Q: What does r²SCAN+U give for Sn2Cr3Mn3O16 [Cm, #8]?
A: The distance between the nearest chromium and oxygen atoms is 1.85 Å, the distance between the nearest manganese and oxygen atoms is 1.88 Å and the distance between the nearest tin and oxygen atoms is 2.02 Å.

Task: estimate the r2SCAN meta-GGA result for RuU3Cs2O12 [R-3m, #166].
Answer: distance between the nearest ruthenium and oxygen atoms 1.97 Å, distance between the nearest uranium and oxygen atoms 2.01 Å and distance between the nearest cesium and oxygen atoms 3.35 Å

Q: What does r2SCAN meta-GGA give for Ti3ZnNa2O8 [R3m, #160]?
A: The distance between the nearest zinc and oxygen atoms is 1.88 Å, the distance between the nearest titanium and oxygen atoms is 1.90 Å and the distance between the nearest sodium and oxygen atoms is 2.25 Å.

Task: estimate the r²SCAN+rVV10 result for Au3Rb2FrSb2 [R-3m, #166].
Answer: distance between the nearest gold and antimony atoms 2.66 Å, smallest rubidium–rubidium separation d_min 3.52 Å and distance between the nearest francium and gold atoms 4.11 Å